Computed values

One F atom captured by the Al monovacancy in Ti2AlC in P63/mmc, no. 194 (F coordination: 3 Ti, incl. E_f(V_Al) vs. elemental Al, F source: HF, H2 released) was studied in r2SCAN+rVV10 on rescaled r2SCAN geometries (remark: not checked against measurements), where its solution energy (without zero-point energy) equals 0.87 eV and its solution energy (with zero-point energy from r2SCAN) equals 0.81 eV.

One C atom captured by the N monovacancy in niobium nitride in P-6m2, no. 187 (C coordinated by 6 Nb and 2 N, vacancy formation energy included, C from CH4 releasing H2, removed N referenced to elemental N) was studied in r2SCAN+rVV10 on rescaled r2SCAN geometries (remark: not checked against measurements), where its solution energy (without zero-point energy) equals 3.15 eV and its solution energy (with zero-point energy from r2SCAN) equals 2.60 eV.

Within HSE06 on r2SCAN geometries, an extra In atom in amorphous La2Si2O7 (charge +2, Fermi level at mid-gap, mean over cells' lowest sites) (remark: not checked against measurements; a learned potential made the glass) is found to have a solution energy (against a free In atom) of -1.16 eV.

A Co substitutional on Si in rhodium silicide in Pnma, no. 62 (rich limits from the elemental reference phases or the onset of spontaneous vacancy formation, neglecting secondary compound phases) was studied in RPBE on r2SCAN geometries (remark: not checked against measurements), where its solution energy (Rh-rich, Co from bulk Co) equals 1.21 eV and its solution energy (Si-rich, Co from bulk Co) equals 2.79 eV.

Within r2SCAN meta-GGA, interstitial Ge in amorphous Ni50Ta50 (inserted into the largest voids, then relaxed, average over sites) (remark: not checked against measurements; a learned potential made the glass) is found to have a solution energy (against bulk Ge) of -0.04 eV and a solution energy at the easiest hop's saddle (against bulk Ge) of 1.21 eV.

A vanadium substitutional on Au in purple plague in Fm-3m, no. 225 was studied in PBEsol on r2SCAN geometries (remark: not checked against measurements), where its solution energy (against bulk V and bulk Au) equals 3.63 eV.

Within PBEsol on r2SCAN geometries, a Sn substitutional on C in dimolybdenum carbide in Pbcn, no. 60 (rich limits from the elemental reference phases or the onset of spontaneous vacancy formation, neglecting secondary compound phases) (remark: not checked against measurements) is found to have a solution energy (Mo-rich, Sn from bulk Sn) of 6.91 eV and a solution energy (C-rich, Sn from bulk Sn) of 7.52 eV.

interstitial Rh in amorphous Si4O5N2 (charge 0 e, most stable site in each amorphous cell, cell-averaged) was studied in r2SCAN+rVV10 on r2SCAN geometries (remark: not checked against measurements; a learned potential made the glass), where its solution energy (against bulk Rh) equals 1.85 eV and its solution energy (against a free Rh atom) equals -3.93 eV.

Within RPBE on r2SCAN geometries, interstitial B in amorphous Ti42Si8N50 (inserted into the largest voids, then relaxed, average over sites) (remark: not checked against measurements; a learned potential made the glass) is found to have a solution energy (against bulk B) of 0.27 eV.

Within r2SCAN meta-GGA, an extra Ru atom in amorphous La2Hf2O7 (charge +2, Fermi level at mid-gap, mean over cells' lowest sites) (remark: not checked against measurements; a learned potential made the glass; the glass settled further in some cells) is found to have a solution energy (against bulk Ru) of 2.68 eV and a solution energy (against a free Ru atom) of -3.60 eV.

Within r2SCAN meta-GGA, a Ni substitutional on Ti in titanium disilicide in Cmcm, no. 63 (remark: not checked against measurements) is found to have a solution energy (against bulk Ni and bulk Ti) of 2.59 eV.

A Sn substitutional on vanadium in vanadium nitride in P-6m2, no. 187 (rich limits from the elemental reference phases or the onset of spontaneous vacancy formation, neglecting secondary compound phases) was studied in r2SCAN meta-GGA (remark: not checked against measurements), where its solution energy (V-rich, Sn from bulk Sn) equals 6.81 eV and its solution energy (N-rich, Sn from bulk Sn) equals 4.10 eV.

An Os substitutional on Si in trimolybdenum silicide in Pm-3n, no. 223 was studied in PBEsol on r2SCAN geometries (remark: not checked against measurements), where its solution energy (against bulk Os and bulk Si) equals 2.01 eV.

Within r2SCAN meta-GGA, a Mn substitutional on P in molybdenum phosphide in P-6m2, no. 187 (rich limits from the elemental reference phases or the onset of spontaneous vacancy formation, neglecting secondary compound phases) (remark: not checked against measurements) is found to have a solution energy (Mo-rich, Mn from bulk Mn) of 1.64 eV and a solution energy (P-rich, Mn from bulk Mn) of 3.05 eV.

Within RPBE on rescaled r2SCAN geometries, one I atom captured by the Ni monovacancy in Ni2Al3 in P-3m1, no. 164 (I coordinated by 4 Ni and 5 Al, one Al displaced from its site onto the Ni sublattice, vacancy formation energy included, I referenced to I2 gas and removed Ni to elemental Ni) (remark: not checked against measurements) is found to have a solution energy (without zero-point energy) of 5.07 eV and a solution energy (with zero-point energy from r2SCAN) of 5.09 eV.

Within optB86b-vdW on r2SCAN geometries, a Cr substitutional on Ti in titanium trialuminide in I4/mmm, no. 139 (remark: not checked against measurements) is found to have a solution energy (against bulk Cr and bulk Ti) of 1.19 eV.

Within r2SCAN meta-GGA, an Os substitutional on Nb in diniobium nitride in P-31m, no. 162 (rich limits from the elemental reference phases or the onset of spontaneous vacancy formation, neglecting secondary compound phases) (remark: not checked against measurements) is found to have a solution energy (Nb-rich, Os from bulk Os) of 2.70 eV and a solution energy (N-rich, Os from bulk Os) of 1.13 eV.

Interstitial W in Ta4N5 in I4/m was studied in r2SCAN meta-GGA (remark: not checked against measurements), where its solution energy (against bulk W) equals 2.94 eV.

Within RPBE on rescaled r2SCAN geometries, an interstitial N atom in RuTi in Pm-3m, no. 221 (most favorable position, N surrounded by 2 Ru and 4 Ti atoms, supplied by NH3 decomposition with H2 evolution) (remark: not checked against measurements) is found to have a solution energy (without zero-point energy) of 1.01 eV and a solution energy (with zero-point energy from r2SCAN) of 0.61 eV.

Within PBEsol on r2SCAN geometries, Ta on Ni's site in Ni2Si in Pnma (the lowest of the inequivalent sites) (remark: not checked against measurements) is found to have a solution energy (against bulk Ta and bulk Ni) of 1.29 eV.

Within r2SCAN meta-GGA, an Y substitutional on Si in pentatitanium trisilicide in P63/mcm, no. 193 (rich limits from the elemental reference phases or the onset of spontaneous vacancy formation, neglecting secondary compound phases) (remark: not checked against measurements) is found to have a solution energy (Ti-rich, Y from bulk Y) of 3.36 eV and a solution energy (Si-rich, Y from bulk Y) of 5.53 eV.

A Fe substitutional on Ti in Ti2CN in I41/amd, no. 141 (alloy with an ordered atomic arrangement) was studied in RPBE on r2SCAN geometries (remark: not checked against measurements), where its solution energy (against bulk Fe and bulk Ti) equals 3.89 eV.

One Cl atom captured by the C monovacancy in titanium carbide in Fm-3m, no. 225 (Cl coordinated by 6 Ti and 12 C, vacancy formation energy included, Cl from HCl releasing H2, removed C referenced to elemental C) was studied in r2SCAN meta-GGA (remark: not checked against measurements), where its solution energy (without zero-point energy) equals 1.34 eV and its solution energy (with zero-point energy) equals 1.36 eV.

Within RPBE on r2SCAN geometries, a Ti substitutional on Zr in zirconium carbide in Fm-3m, no. 225 (rich limits from the elemental reference phases or the onset of spontaneous vacancy formation, neglecting secondary compound phases) (remark: not checked against measurements) is found to have a solution energy (Zr-rich, Ti from bulk Ti) of -0.38 eV and a solution energy (C-rich, Ti from bulk Ti) of -1.26 eV.

Within r2SCAN meta-GGA, a Ga substitutional on Ti in dititanium nitride in P42/mnm, no. 136 (rich limits from the elemental reference phases or the onset of spontaneous vacancy formation, neglecting secondary compound phases) (remark: not checked against measurements) is found to have a solution energy (Ti-rich, Ga from bulk Ga) of 3.23 eV and a solution energy (N-rich, Ga from bulk Ga) of 1.02 eV.

Within RPBE on r2SCAN geometries, a Mn substitutional on Mo in Mo3Al in Pm-3n, no. 223 (rich limits from the elemental reference phases or the onset of spontaneous vacancy formation, neglecting secondary compound phases) (remark: not checked against measurements) is found to have a solution energy (Mo-rich, Mn from bulk Mn) of 0.56 eV and a solution energy (Al-rich, Mn from bulk Mn) of 0.25 eV.

One triplet O2 molecule in a-Ga2O3 (lowest-energy solute site in one amorphous cell, centred 2.37 Å from the nearest atom of the solute-free host, minimum solute–host separation r(O–O) = 2.39 Å) was studied in PBE0-D3(BJ) on r2SCAN+rVV10 geometries (remark: not checked against measurements; a learned potential made the glass; the search can miss sites where the gas takes an electron or reacts), where its solution energy (from the free gas, negative if bound) equals 0.83 eV.

Within PBEsol on r2SCAN geometries, a Ca substitutional on Si in titanium monosilicide in Pnma, no. 62 (remark: not checked against measurements) is found to have a solution energy (against bulk Ca and bulk Si) of 5.04 eV.

Within DD-PBE0 on r2SCAN geometries, an extra Sr atom in PSG with P:Si = 1:8 (charge state +2, EF at midgap, averaged over the lowest-energy site of each cell) (remark: not checked against measurements; the glass is a bond-switching model) is found to have a solution energy (against a free Sr atom) of -5.76 eV.

Ag dissolved interstitially in amorphous silicon nitride SiN:H with 20% H (charge state +1, EF at midgap, averaged over the lowest-energy site of each cell) was studied in r2SCAN meta-GGA (remark: not checked against measurements; the glass is a bond-switching model; the glass settled further in some cells; the guest binds to a flaw of the glass in some cells), where its solution energy (against bulk Ag) equals 1.67 eV and its solution energy (against a free Ag atom) equals -1.21 eV.

A Ni substitutional on Rh in rhodium aluminide in Pm-3m, no. 221 (rich limits from the elemental reference phases or the onset of spontaneous vacancy formation, neglecting secondary compound phases) was studied in RPBE on r2SCAN geometries (remark: not checked against measurements), where its solution energy (Rh-rich, Ni from bulk Ni) equals 0.92 eV and its solution energy (Al-rich, Ni from bulk Ni) equals -0.67 eV.

Within PBEsol on r2SCAN geometries, a Sc substitutional on Ru in Ru2Al3 in I4/mmm, no. 139 (rich limits from the elemental reference phases or the onset of spontaneous vacancy formation, neglecting secondary compound phases) (remark: not checked against measurements) is found to have a solution energy (Ru-rich, Sc from bulk Sc) of 1.19 eV and a solution energy (Al-rich, Sc from bulk Sc) of -0.49 eV.